DFT results

According to r2SCAN+U, orthorhombic CaMnSnO4 in Imma, orthorhombic has an isochoric specific heat at 298 K of 0.503 J/(g K).